DFT results

We ran DFT (r2SCAN) on AcMnC in P4/nmm and found that its formation energy is -0.04 eV per atom. We ran HSEsol on KAlS2 in I-42d, no. 122 and found that its formation energy is -1.41 eV per atom. We ran DFT (r2SCAN) on KBaZn2As2 in P6_3/mmc, no. 194 and found that its formation energy is -0.71 eV per atom. We ran DFT (r2SCAN) on Na3LuSb2 in P4_2/nmc, no. 137 and found that its formation energy is -0.73 eV per atom. When TlMnZrF7 in Cmcm is calculated with DFT (PBE), the formation energy is -2.96 eV per atom. We ran r²SCAN+rVV10 on alpha-LaB3O6 and found that its formation energy is -3.02 eV per atom. We ran DFT (r2SCAN) on LiMgH3 in R-3, no. 148 and found that its formation energy is -0.33 eV per atom. We ran DFT (r2SCAN) on Y9Ni2As5Se4 in R-3m, no. 166 and found that its formation energy is -1.76 eV per atom. We ran r²SCAN+U on RbFeF4 in P-62m, no. 189 and found that its formation energy is -2.82 eV per atom. We ran DFT (r2SCAN) on Th3Ni4Sb4 in I-42m and found that its formation energy is -0.68 eV per atom. When Gd6ReC3 in C2/m is calculated with DFT (r2SCAN), the formation energy is -0.02 eV per atom. We ran optB86b-vdW on WMo3Se4I4 in R3m, no. 160 and found that its formation energy is -0.46 eV per atom.